Formula	Case	Theory	Remark	Hf Bader charge (ground state) [e]	Range of initial-state Hf 4f7/2 core-level shifts among like atoms (max − min) [eV]
monoclinic HfO₂ (-111) surface after fluorination (18.3 × 10¹⁴ F atoms/cm²)	surface Hf atom (bonded to 4 F and 4 O; 2.2 Å below the adsorbate-free surface's top heavy atom; one of 2 alike) beside reacted HfI4 (split into HfI3 (on F) and I (on Hf)), θ = 0.76 nm⁻²	r2SCAN on r2SCAN+rVV10 geometries	the surface is metastable, as it has a lower form; other products may be lower	2.74	0.19